formula  case  method  remark  result
clean Si(111)-2×2 with adatoms  band of the symmetric Si-H stretch of SiH3 bonded to Si (one mode per cell) at the reacting site after the step Si2H6(g) → Si2H5* + H* (at an adatom and the nearest rest atom (bare Si and bare Si)), in-plane cell area of 1.5 nm²  r²SCAN+rVV10  the product may have lower forms  ω_harm 2192 cm^-1; anharmonic frequency (Morse estimate) 2114 cm^-1; harmonic wavenumber ν̃ of the deuterated analogue (D instead of H) 1561 cm^-1
α-cristobalite SiO2(101) with 4.9 single silanols per nm²  band of the bend of OH bonded to Si (the lower in wavenumber of 2 such; 3 modes per cell) at the reacting site after the step O-H* + SiPh(OMe)3 → O-SiPh(OMe)2* + MeOH, 1.6 nm² cell  r²SCAN+rVV10  such values missed their lab check in r2SCAN+rVV10; the product may have lower forms  intensity-weighted centroid of the harmonic frequencies 916 cm^-1; harmonic wavenumber ν̃ of the deuterated analogue (D instead of H) 677 cm^-1
β-Si3N4(0001) with surface densities of 6.0 nm⁻² for NH2 and 6.0 nm⁻² for NH  band of the antisymmetric N-H stretch of weakly hydrogen-bonded NH2 bonded to Si (the lower in wavenumber of 2 such; one mode per cell) at the reacting site after the step Mo(CO)6 → Mo(CO)5* + CO, in-plane cell area of 1.5 nm²  GGA-PBEsol  such values missed their lab check in r2SCAN+rVV10; the product may have lower forms  ω_harm 3497 cm^-1